Calculated properties

Calculations on the (010) surface of Ba2AlSiP in P21/m (4.3 Å film) with HSE12 yield an ionization potential of 2.24 eV.
With DFT-HSE06, we obtain for the (100) surface of B3N2P in I-4m2 (8.3 Å film) an ionization potential of 5.10 eV.
With HLE17, we obtain for a two-dimensional crystal of monoclinic HfSn₂S₂Se₄ in #12 (1 layer) an ionization potential of 7.46 eV.
With mBEEF, we obtain for orthorhombic Ag₂GeS₃(100) in #44 (7.6 Å film) an ionization potential of 6.04 eV.